{"compound": "Na4Br3Cl", "space_group": "Pm-3m, #221", "system": "at a pressure of 1.5 GPa", "method": "rev-vdW-DF2", "harmonic mean of the directional hole effective masses [mₑ]": 0.971}
{"compound": "SnGe3O8", "space_group": "P2, #3", "system": "ε_[001] = -1%, uniaxial", "method": "r2SCAN", "remark": "doubtful", "harmonic mean of the directional hole effective masses [mₑ]": 2.295}
{"compound": "PbSiCl6", "space_group": "C2, #5", "method": "PBE+D3(BJ)", "harmonic mean of the directional hole effective masses [mₑ]": 2.215}
{"compound": "YAl3O6", "space_group": "R3, #146", "method": "GLLB-SC", "harmonic mean of the directional hole effective masses [mₑ]": 1.289}